Task: estimate the r2SCAN + SOC result for CN3SO2F3 (P21/c).
Answer: spin-orbit-induced spin splitting in the valence band 0.00 meV, coefficient α of the SOC-induced valence-band spin splitting 0.00 eV Å, spin splitting of the conduction band 0.00 meV and conduction band spin splitting parameter α$_{c}$ 0.00 eV Å

Task: estimate the DFT (r2SCAN) result for Ca$_{3}$Rh$_{2}$As$_{4}$ (C2/m).
Answer: rhodium 4d occupation number per atom 8.4, centroid of the occupied Rh 4d PDOS (E$_{F}$ = 0) -3.10 eV, arsenic 4s occupation number per atom 1.7, centroid of the occupied As 4s PDOS (E$_{F}$ = 0) -11.43 eV, arsenic 4p occupation number per atom 4.0 and centroid of the occupied As 4p PDOS (E$_{F}$ = 0) -3.44 eV

Task: estimate the DFT (r2SCAN) result for CrFeAs (P-62m).
Answer: reflectance at 450 nm 44 %, reflectance at 550 nm 44 %, reflectance at 633 nm 46 % and reflectance at 650 nm 47 %

Task: estimate the DFT (r2SCAN) result for DyCuSn (P63/mmc) (remark: 4f levels left out).
Answer: calculated VBM–CBM gap 0.00 eV

Q: What does DFT (r2SCAN) give for Y$_{2}$NiIn$_{8}$ (P4/mmm)?
A: The interband ε$_{2}$ at 3 eV is 14 and the interband ε$_{2}$ at 5 eV is 7.2.

Task: estimate the r2SCAN+rVV10 result for Ba₂BePuS₅ (Cmc2₁, orthorhombic).
Answer: plutonium site moment 4.01 μ_B

Task: estimate the DFT (r2SCAN) result for NaAm$_{3}$Ti$_{2}$Sb$_{2}$O$_{14}$ (C2/m).
Answer: heat of formation -2.77 eV atom⁻¹

Task: estimate the DFT (r2SCAN) result for Y$_{2}$Pd$_{5}$Cu$_{5}$ (Pmmm).
Answer: mean Y Bader volume 15.3 Å3, mean Pd Bader volume 18.3 Å3 and mean Cu Bader volume 14.1 Å3

Q: What does hybrid DFT (HSE06) give for ScVN$_{2}$ (P6$_{3}$/mmc)?
A: The calculated VBM–CBM gap is 0.55 eV.

Task: estimate the r2SCAN+U result for Cs₂NaPuBr₅ (Cmc2₁, orthorhombic).
Answer: plutonium site moment 5.61 μ_B

Q: What does DFT (r2SCAN) give for BaTaF₇ (P2₁/c, monoclinic)?
A: The heat of formation is -3.79 eV atom⁻¹.

Task: estimate the DFT (r2SCAN) result for Y$_{2}$NiRu$_{3}$ (R-3m).
Answer: zz component of the Ru electric-field-gradient tensor in its principal axis system 3.72 ×10²¹ V/m², EFG asymmetry parameter η at the Ru site 0.08, magnitude of e²qQ/h at the Ru site 41.4 MHz and highest zero-field quadrupole resonance frequency of the Ru nuclei 12.4 MHz